Simulation summary

## interstitial O at the Σ5 (210)[001] symmetric tilt grain boundary in CsCl-type RuAl, 0.84 solute atoms per nm²
DFT-r2SCAN results
remark: not checked against measurements
minimum E_seg with respect to an equivalent bulk RuAl site (negative if bound): -0.73 eV